CaB2SiO6 (R-3), +2% biaxial strain in the (11-20) plane | DFT-r2SCAN | elastic strain energy: 6.983 meV per atom | average of the two in-plane principal stresses (tension taken as positive): 5.741 GPa